First-principles data

LaLuGeI₂, two-dimensional structure, strained +2.4% along both in-plane axes
functional: PBEsol
mean distance to the nearest neighbour: 3.037 Å
height between the outermost atoms: 6.997 Å
shortest distance from Ge to its first shell of neighbours: 2.895 Å
longest distance from Ge to its first shell of neighbours: 3.015 Å

Ta₃NbO₁₀ (Cm), (100) plane strained biaxially by +1.5%, remaining dimensions unchanged
functional: PBEsol
mean distance to the nearest neighbour: 1.947 Å
shortest distance from Nb to its first shell of neighbours: 1.889 Å
longest distance from Nb to its first shell of neighbours: 2.285 Å

InGa3O6 (Cm), +1% biaxial strain in the (010) plane, other dimensions held
functional: PBEsol
mean distance to the nearest neighbour: 1.886 Å
shortest distance from Ga to its first shell of neighbours: 1.793 Å
longest distance from Ga to its first shell of neighbours: 2.180 Å

YScGa₄N₆ (Cm), (100) plane strained biaxially by +1.6%, remaining dimensions unchanged
functional: r²SCAN
mean distance to the nearest neighbour: 2.008 Å
shortest distance from Sc to its first shell of neighbours: 2.138 Å
longest distance from Sc to its first shell of neighbours: 2.147 Å

Al4P3As (Pm), +1.5% biaxial strain in the (100) plane, other dimensions held
functional: PBEsol
mean distance to the nearest neighbour: 2.399 Å
shortest distance from Al to its first shell of neighbours: 2.380 Å
longest distance from Al to its first shell of neighbours: 2.483 Å

AlGa2Sb3 (P3m1)
functional: r²SCAN
mean distance to the nearest neighbour: 2.661 Å
lattice constant a: 4.351 Å
lattice constant c: 10.65 Å
mean distance from the Sb site to its 4 nearest neighbours: 2.664 Å

LaPb2TaO6 (R-3), +1.2% shear strain between [11-20] and [0001]
functional: PBE
mean distance to the nearest neighbour: 2.170 Å
shortest distance from Ta to its first shell of neighbours: 2.015 Å
longest distance from Ta to its first shell of neighbours: 2.023 Å

2H-indium arsenide
functional: PBEsol
mean distance to the nearest neighbour: 2.635 Å
lattice constant a: 4.298 Å
lattice constant c: 7.063 Å
mean distance from the In site to its 4 nearest neighbours: 2.638 Å
expt.: a = 4.274 Å (wurtzite)

HfO2 (P-3m1), +1.8% shear strain between [11-20] and [0001]
functional: PBE+D3(BJ)
mean distance to the nearest neighbour: 2.098 Å
shortest distance from Hf to its first shell of neighbours: 2.098 Å
longest distance from Hf to its first shell of neighbours: 2.099 Å

Be₄TiV (F4̄3m), (110) plane strained biaxially by +2.4%, remaining dimensions unchanged
functional: PBEsol
mean distance to the nearest neighbour: 2.359 Å
shortest distance from V to its first shell of neighbours: 2.616 Å
longest distance from V to its first shell of neighbours: 2.789 Å

Al₂SeS, two-dimensional structure
functional: PBEsol
mean distance to the nearest neighbour: 2.364 Å
height between the outermost atoms: 3.084 Å
lattice constant a: 3.651 Å
lattice constant b: 9.927 Å
mean distance from the Al site to its 4 nearest neighbours: 2.439 Å

Mo6TlTe8 (R-3), on the lattice of Mo6TlSe8
functional: r²SCAN
mean distance to the nearest neighbour: 2.664 Å
mean distance from the Te site to its first shell of neighbours: 2.729 Å